Calculated properties

| Compound | Space group | System | Theory | Remark | γ_surf [J/m²] |
|---|---|---|---|---|---|
| Ba2HfO4 | I4/mmm | (001) surface | r2SCAN | - | 0.59 |
| SiO(SO3) | Pna21 | (010) surface | r²SCAN+rVV10 | - | 0.67 |
| α-Zn₃V₂O₈(110) | - | - | r2SCAN | - | 0.78 |
| PrN | R3m | (01-12) surface | r²SCAN+rVV10 | may be polar | 1.04 |
| Cu2 Ga8 Sr1(114) | I4/mmm | - | r2SCAN | - | 0.88 |
| YAlTeO6 | P-31c | (10-10) surface | r2SCAN | - | 1.42 |
| B8 Cr3 V1(100) | Pm | nonmagnetic calculation | PBEsol | - | 3.38 |
| I3 Tc1(010) | Pmmn | - | r²SCAN+rVV10 | - | 0.14 |
| Ir1 Mo3(321) | Pm3̄n | - | r2SCAN | - | 3.00 |
| Ca1 Na8 Pd1(010) | Cmcm | - | r2SCAN | - | 0.23 |
| Zn(OH)₂·H₂O(0001) | P31c | - | r2SCAN | - | 0.36 |
| U8TiMo2Ru | Pmmm | (112) surface | LDA | - | 2.47 |